crystal & space group & system & functional & result \\
\hline
cubic ordered Ba$_{0.25}$Sr$_{0.75}$O & Pm$\bar{3}$m & - & r2SCAN & mean phonon frequency (Ba) 117 cm-1; mean phonon frequency (Sr) 130 cm-1; mean phonon frequency (O) 271 cm-1 \\
chalcopyrite CdGeAs$_2$ & - & n-type carriers & HSE06+SOC & Seebeck coefficient at 300 K (doping 1e+18 per cm³) -120 μV/K; Seebeck coefficient at 300 K (doping 1e+19 per cm³) -37 μV/K \\